Computed values

H-terminated Si(001)-(2×1) under −3.0% biaxial strain, reaction Si3H8(g) + H* → SiH3* + Si2H6(g) (exchange with a surface group; the molecule's Si atom gives one of its own H atoms to the leaving group, and takes the surface's) at a surface Si atom, lateral cell area of 2.22 nm² by transition-state theory on r2SCAN+rVV10 (remark: not checked against measurements; a higher saddle may lie on the way; a lower path may exist) => base-10 logarithm of the per-site rate (s⁻¹, per free site) of barrier crossing from the gas at 1 Torr and 400 °C -10.4, base-10 logarithm of the per-site rate (s⁻¹, per free site) of barrier crossing from the gas at 1 Torr and 600 °C -7.6, base-10 logarithm of the per-site rate (s⁻¹, per free site) of barrier crossing from the gas at 1 Torr and 800 °C -5.8, base-10 logarithm of the per-site rate (s⁻¹, per free site) of barrier crossing from the gas at 1 Torr and 1000 °C -4.6, log10 k (s⁻¹) for barrier crossing from the adsorbed state, 400 °C -1.0, log10 k (s⁻¹) for barrier crossing from the adsorbed state, 600 °C 2.2